PBEsol run on Sc3TiCo16Au4 (space group P-43m) finished: total magnetic moment per atom = 0.88 Bohr magnetons per atom
vdW-DF run on CoNi3Cu3 (space group Imm2) finished: total magnetic moment per atom = 0.38 Bohr magnetons per atom
WC run on Ni3Cu (space group R-3m), (11-20) surface, 7.4 Å film finished: total magnetic moment per atom = 0.46 Bohr magnetons per atom
mTASK run on Co4NiCu2 (space group R-3m) finished: total magnetic moment per atom = 1.15 Bohr magnetons per atom
r2SCAN run on ordered Cr2In0.5Al0.5C (space group P-6m2), (11-20) facet, 4.3 Å film finished: total magnetic moment per atom = 0.66 Bohr magnetons per atom
LDA run on Sc2TiMnSi2 (space group P-4m2), (001) facet, 7.0 Å film finished: total magnetic moment per atom = 0.25 Bohr magnetons per atom
HSE06 run on HoVO4 (space group I41/a), (001) surface, 11.1 Å film finished: total magnetic moment per atom = 0.67 Bohr magnetons per atom
PBEsol run on TaMnCo2 (space group Fm-3m), (110) facet, 8.3 Å film finished: total magnetic moment per atom = 1.16 Bohr magnetons per atom